{"compound": "RuOF4* → RuOF3* + F* on Ru(0001) already carrying 15.7 × 10¹⁴ Zn adatoms/cm²", "system": "surface cell area 1.02 nm²", "method": "harmonic transition-state theory on RPBE//rev-vdW-DF2", "remark": "an adsorbed state may be short-lived; the barrier may be far too high, as the path may not begin at the reactant's lowest pose; may be too fast, as any rise to the separated fragments isn't counted", "200 °C forward rate constant, log10(k/s⁻¹)": 2.4, "300 °C forward rate constant, log10(k/s⁻¹)": 4.1, "400 °C forward rate constant, log10(k/s⁻¹)": 5.3}
{"compound": "H-transfer step from adsorbed MoHF5 to the Mo(110) surface, MoHF5* → MoF5* + H*", "method": "harmonic transition-state theory on RPBE//rev-vdW-DF2", "remark": "the saddle is mainly another motion than the bond's breaking", "200 °C forward rate constant, log10(k/s⁻¹)": 7.7, "300 °C forward rate constant, log10(k/s⁻¹)": 8.6, "400 °C forward rate constant, log10(k/s⁻¹)": 9.3, "base-10 logarithm of the per-site reverse rate constant in s⁻¹ at 300 °C and unit coverages": 0.4}